DFT results

Formula & Space group & Case & Theory & Remark & Step formation energy per period (chemical potentials midway between the pure elements' limits) [meV] & Step formation energy per length (chemical potentials midway between the pure elements' limits) [meV/Å] & Step formation energy per period (Ti-rich, at pure Ti's chemical potential) [meV] & Step formation energy per period (N-rich, at pure N's chemical potential) [meV] \\
\hline
cubic titanium(III) nitride & Fm-3m, No. 225 & A step, running along a close-packed direction and exposing a square microfacet, on Ti-terminated (111) terraces, single-layer unreconstructed step on the (113) vicinal, terrace width 4.3 Å, second most stable termination in PBEsol at mid-range chemical potentials, lowest-CN site Ti (CN = 3), ΔN_N = +0.33 per period relative to the stoichiometric crystal and terraces & PBEsol & the same calculation in r2SCAN+rVV10 missed its lab check; the unreconstructed terrace may be unstable against steps & -396 & -133.1 & 251 & -1044 \\